Calculated properties

DFT-HSE06 run on Rb2OsCl4Br2 [I4/mmm], (101)-oriented surface, 11.6 Å thick film (remark: doubtful: this k-mesh is coarse for a metal) finished: valence band maximum below the vacuum level = 5.97 eV
DFT (LDA) run on NiAs-type aluminum monophosphide, Au_Al, substituted fraction x = 1/18 finished: electronic density of states near the Fermi level (within about 0.4 eV) = 0.211 states/eV per atom